Computed values

* Mn3P2 (C2/m): r2SCAN ρ × λ (worst axis) 36.8 ×10⁻¹⁶ Ω m²